| formula | space group | method | electronic mean free path ℓ at T = 300 K [nm] |
|---|---|---|---|
| Zr2CTe | P63/mmc | phonons alone in PBEsol, at 300 K | 19.1 |
| BePt2Li | No. 225 | phonons alone in r2SCAN, at 300 K | 38.5 |
| Ni2CeKP2 | No. 164 | phonons alone in PBEsol, at 300 K | 13.3 |
| BeZrSi | No. 187 | phonons alone in PBEsol, at 300 K | 38.4 |
| InPt2As | No. 187 | phonons alone in PBEsol, at 300 K | 6.6 |
| InAg6Li | No. 225 | phonons alone in PBEsol, at 300 K | 24.4 |
| Mg2LaAs2 | No. 164 | phonons alone in PBEsol, at 300 K | 5.6 |
| AlPdLi2 | No. 216 | phonons alone in PBEsol, at 300 K | 11.8 |
| NbRh3 | Pm-3m | phonons alone in PBEsol, at 300 K | 13.3 |
| H-phase Ti2CS | - | phonons alone in PBEsol, at 300 K | 20.6 |
| Na2LiTl2 | I4/mmm | phonons alone in PBEsol, at 300 K | 7.5 |
| ZnCa | No. 221 | phonons alone in PBEsol, at 300 K | 7.4 |
| Pd2SrP2 | No. 123 | phonons alone in PBEsol, at 300 K | 10.0 |
| GaNiSi | No. 216 | phonons alone in PBEsol, at 300 K | 12.4 |
| LiNiGe | P4/nmm | phonons alone in PBEsol, at 300 K | 6.0 |
| ZnZr7 | No. 42 | phonons alone in PBEsol, at 300 K | 1.4 |
| PtLi2H2 | No. 139 | phonons alone in PBEsol, at 300 K | 45.8 |
| KCo2As2 | I4/mmm | phonons alone in PBEsol, at 300 K | 10.2 |
| antiperovskite SnLa3N | - | phonons alone in r2SCAN, at 300 K | 3.5 |
| antiperovskite Sc3InN | Pm-3m | phonons alone in PBEsol, at 300 K | 10.8 |
| BiCdPt | No. 216 | phonons alone in PBEsol, at 300 K | 12.1 |
| NiCuZn | P4mm | phonons alone in PBEsol, at 300 K | 24.4 |
| In2AuCa | No. 63 | phonons alone in r2SCAN, at 300 K | 14.6 |
| La3TlN | Pm-3m | phonons alone in r2SCAN, at 300 K | 6.5 |
| Y2SiBr | P63/mmc | phonons alone in PBEsol, at 300 K | 6.0 |
| HgMg2 | No. 189 | phonons alone in PBEsol, at 300 K | 16.3 |
| Ag2Sr | No. 74 | phonons alone in PBEsol, at 300 K | 20.4 |
| Al2Hf | No. 227 | phonons alone in PBEsol, at 300 K | 20.2 |
| PaBeC | Cmcm | phonons alone in PBEsol, at 300 K | 5.0 |
| cubic perovskite BaMoO3 | Pm-3m | phonons alone in PBEsol, at 300 K | 11.7 |
| Cu2LiSi | No. 225 | phonons alone in PBEsol, at 300 K | 18.7 |
| Li3Pd2Pt | P-3m1 | phonons alone in PBEsol, at 300 K | 28.3 |